Simulation summary

1. bond-breaking step MoO$_2$Cl$_2$* → MoO$_2$Cl* + Cl* on oxygen-precovered molybdenum (110), 6.2 O nm⁻², slab cell with a surface area of 1.12 nm²: harmonic transition-state theory on r²SCAN+rVV10//rev-vdW-DF2 (remark: the same calculation in rev-vdW-DF2 missed its lab check on clean surfaces' barriers; the layer rearranges into a higher form than its reference, and a lower one may exist; no saddle, and the path may rise further; may be too fast, as any rise to the separated fragments isn't counted) common logarithm of the reaction probability per surface collision from the gas phase at 300 °C, layer blocking not included 0.0
2. amorphous In-Ga-Zn oxide (In:Ga:Zn = 1:1:2), O atom (bonded to 2 In and 2 Zn; 2.71 Å from the defect) at interstitial H (charge -1; as H on metal; nearest metals In at 1.8 Å, In at 2.0 Å, In at 2.9 Å, Zn at 3.0 Å and Zn at 3.0 Å): DFT-r2SCAN (remark: not checked against measurements; a learned potential made the glass; usually not the lowest form at this charge; includes a lasting rearrangement of the glass; without the cell's charged background, about 0.2 eV higher per unit of positive charge; with the core hole its sign may differ) O 1s BE shift (initial state only) vs. mean O BE of the defect-free film -0.55 eV, O 1s binding energy shift in the initial-state approximation, relative to the same atom without the defect -0.24 eV
3. aqueous cleavage of the Si-Sb bond of SiH2(OH)-SbH2 (a cluster model of antimony-doped silicon) by water, +3 explicit H2O, pure H2O, direct, no adduct: r²SCAN-D4/SMD//B3LYP-D4 (remark: this method missed its lab check) reactant-complex free energy at 25 °C, referenced to the free reactants 11.6 kJ/mol, relative free energy of the first TS at 25 °C (Si–O formation, Si–Sb rupture and H transfer, separated reactants taken as zero) 55.7 kJ/mol, intermediate free energy referenced to the free reactants (bond broken, entering group bonded to the centre, 25 °C) 32.8 kJ/mol, Gibbs energy ΔG of transition state 2 (transfer of hydrogen) relative to the infinitely separated reactants at 25 °C 28.2 kJ/mol, ΔG(separated reactants → product complex) at 25 °C -58.5 kJ/mol
4. aqueous cleavage of the Si-Si bond of SiH2-SiH2 in the ring SiH2(SiH2)3 (a cluster model of amorphous silicon) by F⁻, 3 additional explicit water molecules, 1 M etchant, associative mechanism: ωB97M-V/SMD//B3LYP-D4 (remark: this method missed its lab check) gas-phase electronic energy component of the Gibbs free energy of activation at 25 °C -83.7 kJ/mol, contribution of implicit solvation to the free energy of activation at 25 °C 67.9 kJ/mol, zero-point vibrational energy (ZPVE) contribution to the Gibbs energy of activation at 25 °C 9.9 kJ/mol, thermal contribution to the activation enthalpy (excluding zero-point energy) at 25 °C -2.0 kJ/mol, −TΔ‡S (25 °C) 57.6 kJ/mol
5. amorphous In-Ga-Zn-O (In:Ga:Zn = 3:1:2), Zn atom (neighbours O at 1.85, 1.87 and 1.99 Å; nearest metal Zn at 3.10 Å; 1.89 Å from the defect) at an O vacancy (charge +2; the missing O was bonded to 3 In and 1 Zn; nearest metals Zn at 1.9 Å, In at 2.3 Å, In at 2.4 Å, In at 2.6 Å and In at 3.4 Å): HSE06 on r²SCAN geometries (remark: such values missed their lab check; a learned potential made the glass; includes a lasting rearrangement of the glass) C_Q(⁶⁷Zn) 49.9 MHz, EFG asymmetry parameter η 0.72
6. Si [Fd$\bar{3}$m], under (001)[100] shear, all other stress components relaxed: HSE06 on r²SCAN geometries (remark: the same calculation in r2SCAN missed its lab check; in r2SCAN an instability sets in before the peak) ideal shear strength τ$_{max}$ (estimated at the strain where the r2SCAN stress peaks) 17.3 GPa
7. aqueous reaction of HF with SiF$_3$-OB(OH)$_2$ (a model cluster for borosilicate glass) that breaks the Si–O bond, 3 additional explicit water molecules, 1 M etchant, associative mechanism: ωB97M-V/SMD//B3LYP-D4 (remark: this method missed its lab check; in ωB97M-V/SMD it lies below a neighboring minimum, so is no barrier from that side) Gibbs energy ΔG of transition state 3 (hydrogen transfer step) with respect to infinitely separated reactants at 25 °C -1.2 kJ/mol
8. amorphous In-Ga-Zn-O (In:Ga:Zn = 5:1:6), O atom (neighbours Zn at 1.90 Å (which has 4 O), In at 2.05 Å (5 O), In at 2.14 Å (6 O); 2.43 Å from the defect) at an O vacancy holding two H (charge +1; as two H on metals; the missing O was bonded to 2 In and 1 Ga; nearest metals Ga at 1.7 Å, In at 2.1 Å, Zn at 3.1 Å, In at 3.3 Å and Zn at 3.3 Å): LAK on r²SCAN geometries (remark: a learned potential made the glass; the structure isn't a minimum in HSE06; this form is never the stable one in HSE06) isotropic component of the ¹⁷O hyperfine tensor -45.9 MHz, ¹⁷O hyperfine principal value (smallest in magnitude) -21.8 MHz, intermediate-magnitude principal value of the ¹⁷O hyperfine tensor -22.1 MHz, largest-magnitude principal value of the ¹⁷O hyperfine tensor -93.7 MHz
9. tetragonal (P42/nmc) HfO$_2$:Be with Be at a cation-site fraction of 3.12% and compensating V_O at an O-site fraction of 1.56%, epitaxial constraint: polar phase (111), biaxial strain 0%, orientation of lowest energy for this phase, 1 SQS, Hf$_{31}$BeO$_{63}$: DFT-PBEsol (remark: the same calculation in r2SCAN+rVV10 missed its lab check; the tetragonal cell is distorted, and is tetragonal only on average; linear only in small fields; the atoms moved further after the cell was relaxed, which leaves some stress) ε$_r$^S (static, mean) 48.6, clamped static out-of-plane κ for a fourfold axis about 55° to the film normal 60.0, minimum principal static dielectric constant (clamped, constant strain) 20.8, ε$_2$^S (static, ε$_1$^S ≤ ε$_2$^S ≤ ε$_3$^S, principal values) 48.9, ε$_{max}$^S (static, largest principal value) 76.0
10. CGaTi$_2$ MAX phase [P6$_3$/mmc], r2SCAN-relaxed structure: LAK + Boltzmann transport with a constant mean free path (remark: not checked against measurements) transverse Lorentz-force magnetoresistance Δρ/ρ (mean over three axes, B × MFP = 100 T nm) 2.0 %, transverse Lorentz-force magnetoresistance Δρ/ρ (mean over three axes, B × MFP = 1000 T nm) 55 %, ordinary (orbital) longitudinal magnetoresistance averaged over three axes at a field–mean-free-path product of 100 T nm 0.52 %, ordinary (orbital) longitudinal magnetoresistance averaged over three axes at a field–mean-free-path product of 1000 T nm 9.1 %
11. alpha-GeTe [R3m], H on the Te site (H$_{\mathrm{Te}}$): DD-RSH-CAM minimum H–Ge interatomic distance in charge state -1 1.68 Å, hydrogen displacement from the lattice site in the -1 charge state 1.24 Å
12. clean C54-TiSi$_2$(001) surface, reaction Hacac → acac* + H* (by O-H scission; Hacac = acetylacetone (enol)), lateral cell area 1.57 nm², under 10 Pa of gas: transition-state theory on optB88-vdW//r²SCAN+rVV10 (remark: r2SCAN+rVV10 missed its lab check on sticking probabilities; its electronic state is in doubt; other bonds change too; the slab has a lower form) Arrhenius activation energy of the reaction from the adsorbed state at 250 °C 0.75 eV, log10 of the forward rate constant from the adsorbed state (s⁻¹) at 250 °C 4.8, log10(k_−1/s⁻¹) for the reverse step at 250 °C -0.4, log10 of the reactive sticking coefficient at 250 °C 0.0
13. HCOO* → HCO* + O* on Ru(10$\bar{1}$1): RPBE//rev-vdW-DF2 reaction barrier measured from the adsorbed reactant 1.13 eV
14. bare (110) face of tungsten, reaction Mo(CO)6 → Mo(CO)5* + CO* at a full inhibitor layer of N,N-dimethylaniline (bound by PhNMe2 → C8H10N* + ½ H2; 2.0 per nm²), lateral cell area 1.48 nm², under 10 Pa of gas: transition-state theory on optB88-vdW//r²SCAN+rVV10 (remark: not checked against measurements; with estimated vibrations) Arrhenius activation energy of the reaction from the adsorbed state at 250 °C 0.57 eV, log10 of the forward rate constant from the adsorbed state (s⁻¹) at 250 °C 7.6, log10(k_−1/s⁻¹) for the reverse step at 250 °C -5.7, log10 of the reactive sticking coefficient at 250 °C -5.8
15. a-SiO$_2$, reaction Si-O + H2O → Si-OH + H-O of one molecule with one Si-O bond, representative scissile bond of 1.63 Å, attacked Si center 4-fold coordinated by O, departing O 2-fold by Si with a bond angle of 142°: r²SCAN+rVV10 (remark: a learned potential made the glass) zero-point correction ΔE$_{ZPE}$ for the intact molecule adjacent to the bond before reaction (vs. isolated molecule and pristine glass) 0.06 eV, ZPE correction to ΔE$_{rxn}$ (relative to the separated gas molecule and glass) 0.11 eV
16. bare TiN (100) substrate, N atom (bonded to N and C, and to Ti of the surface) of intact adsorbed benzotriazole, coverage = 0.86/nm2: r²SCAN+rVV10 nitrogen–nitrogen bond length 1.34 Å, bond length d(N-C) 1.36 Å, r(N_ads–Ti_surf) 2.21 Å, height above the topmost non-hydrogen atom of the adsorbate-free surface 2.0 Å